DFT results

Zr3TiS4Se4, sheet by GFN1-xTB (tight binding) (remark: doubtful: the cell and its end members may not have kept one structure) → enthalpy of mixing from the two-dimensional end members TiSSe and ZrSSe of the same structure type -15.96 meV per atom